{"compound": "a free-standing (001) film of 3 cation layers cut from brookite (Pbca) TiO2", "system": "indexed on a 9.2 × 5.4 × 5.1 Å cell, bare", "method": "one-shot HSE06 on r2SCAN+rVV10 orbitals and geometries", "remark": "not checked against measurements; these methods wrongly put other TiO2 phases below rutile", "energy of the crystal that it was cut from relative to the bulk rutile (P42/mnm) phase [meV per cation]": -42.7}